DFT results

Within transition-state theory with Eckart tunneling on PW6B95-D3(BJ)//ωB97X-D3(BJ) (ωB97X-V for some structures), the gas-phase reaction between WOF4 and Si2H6 yielding the addition product W(SiH3O)(SiH3)F4 (remark: not checked against measurements; may be far slower at low pressure) is found to have a log10 k at 100 °C (high-pressure limit, k in cm³ molecule⁻¹ s⁻¹) of -35.4, a log10 k at 200 °C (high-pressure limit, k in cm³ molecule⁻¹ s⁻¹) of -31.0, a log10 k at 300 °C (high-pressure limit, k in cm³ molecule⁻¹ s⁻¹) of -28.0 and a log10 k at 400 °C (high-pressure limit, k in cm³ molecule⁻¹ s⁻¹) of -25.9. Within r2SCAN on rescaled RPBE geometries, the B–vacancy complex in nickel (Fm-3m, no. 225) (FM, B coordinated by 8 Ni) (remark: not checked against measurements; this functional tends to overestimate metals' moments) is found to have an Eb of interstitial B to the vacancy (no ZPE, Eb > 0 for attraction) of 1.10 eV and a B–vacancy binding energy (relative to interstitial B, positive for attraction, including RPBE zero-point energy) of 1.17 eV.